Calculated properties

According to RPBE//rev-vdW-DF2, the reaction Cu(hfac)* + H* → Cu* + Hhfac* on Al/Cu-terminated η2-CuAl(001) (axes b < c < a) (Hhfac: hexafluoroacetylacetone (enol), hfac: hexafluoroacetylacetonate) (remark: this method puts whole depositions too far uphill) has a Δ_rE for separately adsorbed species of 0.31 eV. According to ωB97M-V/SMD//B3LYP-D4, the second intermediate along the reaction coordinate for Si–O cleavage by HF2⁻ in water (SiO2 modeled as a SiF3-OSi(OH)3 cluster) (no further explicit waters, etchant at 1 mol/L, associative path; at this point: adduct) has a Wiberg index of the scissile Si–O bond to the leaving group of 0.28, a charge of the central Si in Knizia's intrinsic atomic orbital scheme of 2.03 e and a leaving O atom charge (IAO) of -0.83 e. At the level of a mean-field microkinetic model on r²SCAN+rVV10//rev-vdW-DF2 (worse than guessing on published processes), thermal ALD of Rh on Rh(100) using Rh(CH2CHCH2)(CO)2 and N2H4 (doses: 10 Pa for 2 s then 100 Pa for 10 s, with 5 s purges) (remark: this model missed its lab check; the model has no sink for the precursor's carbon, so any that stays limits growth; saturation is unsure, as dense layers rebuild the surface; self-limited growth, with solid C favoured) shows a net growth per cycle of rhodium at a deposition temperature of 300 °C of 0.34 atoms/nm² and a net growth per cycle of rhodium at a deposition temperature of 400 °C of 1.0 atoms/nm². According to PBEsol (partly with r²SCAN force constants) + T-matrix and Boltzmann transport, sulfur substituting for oxygen (S_O) in alpha-Ga2O3 (R-3c, #167) (neutral defect, directionally averaged) (remark: the same calculation in r2SCAN missed its lab check) has a lattice thermal conductivity at 300 K for a defect concentration of 1 × 10¹⁷ cm⁻³ of 15.2 W m⁻¹ K⁻¹, a lattice thermal conductivity at 300 K for a defect concentration of 1 × 10¹⁸ cm⁻³ of 15.2 W m⁻¹ K⁻¹, a k_L (300 K, defect conc. 1e19 cm⁻³) of 15.1 W m⁻¹ K⁻¹, a κ_latt(300 K) at a defect concentration of 1×10²⁰ cm⁻³ of 13.7 W m⁻¹ K⁻¹ and a k_L (300 K, defect conc. 1e21 cm⁻³) of 9.07 W m⁻¹ K⁻¹.